According to r²SCAN shifted to the HSE06 gap, Cu4FeGe2S7 (space group C2, #5) has a refractive index in the long-wavelength limit of 2.92, a high-frequency dielectric constant of 8.55, a n(589 nm) of 3.88, a long-wavelength refractive-index anisotropy of 0.066, an optical birefringence at 589 nm of 0.310 and a direct-transition absorption onset at α = 1 × 10⁴ cm⁻¹ of 1.92 eV.